Simulation summary

The O atom (of those within 4 Å) whose 1s level changes most at an O vacancy (charge +2) in amorphous In-Ga-Zn oxide (In:Ga:Zn = 3:2:1) was studied in HSE06 on r2SCAN geometries (remark: such values missed their lab check; a learned potential made the glass; some sites aren't minima in HSE06; some sites include a lasting rearrangement of the glass), where its site-averaged ¹⁷O quadrupolar coupling magnitude abs(C_Q) over 3 sites bonded to 3 In equals 5.02 MHz, its mean abs(C_Q) of ¹⁷O bonded to 3 In and 1 Ga (4 sites) equals 2.86 MHz, its site-averaged ¹⁷O quadrupolar coupling magnitude abs(C_Q) over 3 sites bonded to 4 In equals 3.31 MHz, its mean abs(C_Q) of ¹⁷O bonded to 1 In and 2 Ga (3 sites) equals 6.35 MHz, its site-averaged ¹⁷O quadrupolar coupling magnitude abs(C_Q) over 5 sites bonded to 1 In, 1 Ga and 1 Zn equals 4.90 MHz and its site-averaged ¹⁷O quadrupolar coupling magnitude abs(C_Q) over 3 sites bonded to 1 In, 1 Ga and 2 Zn equals 3.48 MHz.

The O atom (of those within 4 Å) whose 1s level changes most at an O vacancy holding one H (charge +1) in In-Ga-Zn oxide (amorphous, 1:3:6 metal atomic ratio) was studied in LAK on r2SCAN geometries (remark: such values missed their lab check; a learned potential made the glass; some sites include a lasting rearrangement of the glass), where its average absolute ¹⁷O quadrupole coupling constant C_Q for 24 sites equals 3.59 MHz, its 24-site minimum of the magnitude of C_Q = eQV_zz/h for O-17 equals 1.73 MHz, its largest absolute ¹⁷O NQCC (C_Q) of 24 oxygen sites equals 5.47 MHz, its SD (1σ) of abs(C_Q) for ¹⁷O over 24 sites equals 1.22 MHz, its mean abs(C_Q) of ¹⁷O bonded to 2 Ga and 1 Zn (4 sites) equals 4.56 MHz and its mean abs(C_Q) of ¹⁷O bonded to 1 Ga and 2 Zn (5 sites) equals 4.61 MHz.

A hydroxyl's O at interstitial H (charge +1) in In-Ga-Zn oxide (amorphous, 1:1:2 metal atomic ratio) was studied in HSE06 on r2SCAN geometries (remark: such values missed their lab check; a learned potential made the glass; some sites include a lasting rearrangement of the glass), where its mean abs(C_Q) of ¹⁷O bonded to 1 In and 1 Ga (3 sites) equals 6.51 MHz, its site-averaged ¹⁷O quadrupolar coupling magnitude abs(C_Q) over 3 sites bonded to 1 In, 1 Ga and 1 Zn equals 5.36 MHz, its mean abs(C_Q) of ¹⁷O bonded to 1 In and 2 Zn (9 sites) equals 4.97 MHz and its site-averaged ¹⁷O quadrupolar coupling magnitude abs(C_Q) over 3 sites bonded to 3 Zn equals 5.82 MHz.

Within HSE06 on r2SCAN geometries, a hydroxyl's O at interstitial H (charge -1; with two electrons trapped on metals) in amorphous InZnO_x (In/Zn = 2/1) (remark: such values missed their lab check; a learned potential made the glass; most sites may ionize in a larger cell; some sites aren't minima in HSE06; most sites include a lasting rearrangement of the glass; most sites are probably less stable than at charge +1) is found to have an average absolute ¹⁷O quadrupole coupling constant C_Q for 33 sites of 5.43 MHz, a 33-site minimum of the magnitude of C_Q = eQV_zz/h for O-17 of 4.10 MHz, a largest absolute ¹⁷O NQCC (C_Q) of 33 oxygen sites of 7.49 MHz, a SD (1σ) of abs(C_Q) for ¹⁷O over 33 sites of 0.79 MHz, a site-averaged ¹⁷O quadrupolar coupling magnitude abs(C_Q) over 6 sites bonded to 2 In of 5.58 MHz and a mean abs(C_Q) of ¹⁷O bonded to 2 In and 1 Zn (7 sites) of 5.27 MHz.

A hydroxyl's O at interstitial H (charge +1) in In-Ga-Zn oxide (amorphous, 2:3:1 metal atomic ratio) was studied in r2SCAN meta-GGA (remark: such values missed their lab check; a learned potential made the glass; some sites aren't minima in HSE06; some sites include a lasting rearrangement of the glass), where its average absolute ¹⁷O quadrupole coupling constant C_Q for 34 sites equals 5.58 MHz, its 34-site minimum of the magnitude of C_Q = eQV_zz/h for O-17 equals 3.47 MHz, its largest absolute ¹⁷O NQCC (C_Q) of 34 oxygen sites equals 7.67 MHz, its SD (1σ) of abs(C_Q) for ¹⁷O over 34 sites equals 0.83 MHz, its site-averaged ¹⁷O quadrupolar coupling magnitude abs(C_Q) over 4 sites bonded to 2 Ga equals 5.88 MHz and its mean abs(C_Q) of ¹⁷O bonded to 2 In and 1 Zn (3 sites) equals 4.25 MHz.

The O atom (of those within 4 Å) whose 1s level changes most at an O vacancy holding one H (charge +1) in low-density a-InGaZnO4 (ρ = 4.75 g/cm³) was studied in LAK on r2SCAN geometries (remark: such values missed their lab check; a learned potential made the glass; some sites include a lasting rearrangement of the glass), where its average absolute ¹⁷O quadrupole coupling constant C_Q for 24 sites equals 3.73 MHz, its 24-site minimum of the magnitude of C_Q = eQV_zz/h for O-17 equals 1.55 MHz, its largest absolute ¹⁷O NQCC (C_Q) of 24 oxygen sites equals 5.55 MHz and its SD (1σ) of abs(C_Q) for ¹⁷O over 24 sites equals 1.32 MHz.

Within LAK on r2SCAN geometries, a hydroxyl's O at interstitial H (charge +1) in In-Ga-Zn oxide (amorphous, 2:2:1 metal atomic ratio) (remark: such values missed their lab check; a learned potential made the glass; some sites include a lasting rearrangement of the glass) is found to have a site-averaged ¹⁷O quadrupolar coupling magnitude abs(C_Q) over 4 sites bonded to 3 In of 4.54 MHz.

The O atom (of those within 4 Å) whose 1s level changes most at an O vacancy (charge +2) in In-Ga-Zn oxide (amorphous, 2:1:2 metal atomic ratio) was studied in r2SCAN meta-GGA (remark: such values missed their lab check; a learned potential made the glass; some sites include a lasting rearrangement of the glass), where its mean abs(C_Q) of ¹⁷O bonded to 2 In and 2 Zn (3 sites) equals 3.00 MHz, its mean abs(C_Q) of ¹⁷O bonded to 3 In and 1 Zn (3 sites) equals 2.10 MHz and its site-averaged ¹⁷O quadrupolar coupling magnitude abs(C_Q) over 4 sites bonded to 1 In, 1 Ga and 1 Zn equals 5.20 MHz.

The O atom (of those within 4 Å) whose 1s level changes most at an O vacancy holding two H (charge 0) in amorphous InZnO_x (In/Zn = 1/3) was studied in LAK on r2SCAN geometries (remark: such values missed their lab check; a learned potential made the glass; some sites include a lasting rearrangement of the glass), where its average absolute ¹⁷O quadrupole coupling constant C_Q for 7 sites equals 3.55 MHz, its 7-site minimum of the magnitude of C_Q = eQV_zz/h for O-17 equals 1.03 MHz, its largest absolute ¹⁷O NQCC (C_Q) of 7 oxygen sites equals 4.88 MHz and its SD (1σ) of abs(C_Q) for ¹⁷O over 7 sites equals 1.37 MHz.